DFT results

- TiBr4-adsorbed α-cristobalite SiO2 (101) surface, 4.9 single silanol groups/nm², molecularly adsorbed at 0.61 per nm²: ωB97M-V//r2SCAN+rVV10 (remark: the same calculation in r2SCAN+rVV10 missed its lab check) E_ads (negative for stable adsorption) -0.71 eV
- Co(EtCp)2 adsorbed on hydroxylated α-Al2O3(0001), with 15.3 bridging OH per nm², molecularly adsorbed at 0.73 per nm²: RPBE-D3//r2SCAN+rVV10 (remark: not checked against measurements) E_ads (negative for stable adsorption) -1.04 eV
- pyridine adsorbed on hydroxylated monoclinic HfO2(-111), with 2.3 terminal OH, 2.3 bridging OH and 2.3 H2O per nm², molecularly adsorbed at 0.76 per nm²: RPBE-D3//r2SCAN+rVV10 (remark: not checked against measurements) E_ads (negative for stable adsorption) -1.03 eV
- MoF6 adsorbed on C2H5-precovered Mo(110) with 3.6 C2H5 per nm², cell cross-section 1.12 nm^2: RPBE//rev-vdW-DF2 (remark: the same calculation in rev-vdW-DF2 missed its lab check on clean surfaces; the layer rearranges into a higher form than its reference, and a lower one may exist) adsorption energy (negative values indicate binding) -1.04 eV
- SiH4 adsorbed on Si(111), with one Cl on each top Si atom, coverage 0.87 per nm², intact: rev-vdW-DF2//r2SCAN+rVV10 (remark: not checked against measurements) E_ads (negative for stable adsorption) -0.14 eV
- atomic Br adsorbed on Ru(0001), with a full layer of H in fcc hollows, coverage 0.99 per nm²: RPBE (remark: not checked against measurements; a bond of the surface opens) E_ads (negative for stable adsorption) -1.74 eV, energy of adsorption from half an isolated Br2 molecule -0.62 eV
- CoCp2 adsorbed on hydroxylated anatase TiO2(001), with 4.7 terminal OH per nm², molecularly adsorbed at 0.78 per nm²: RPBE-D3//r2SCAN+rVV10 (remark: not checked against measurements; the gap nearly closes, so it's sensitive to the cell and method; the real surface's reconstruction is left out) E_ads (negative for stable adsorption) -1.41 eV